DFT results

Compound & Space group & System & Functional & Computed band gap [eV] \\
\hline
B$_2$NP & P-4m2 & +4.5% uniaxial strain along [001], other dimensions held & DFT-PBEsol & 0.45 \\